oxygen vacancy in low-density amorphous InGaZnO$_{4}$ (5.24 g/cm³), 168-atom sample no. 4; DD-PBE0 (remark: a learned potential made the glass; not checked against measurements); transition level below conduction band (+2/0, between each charge's most stable site) 0.31 eV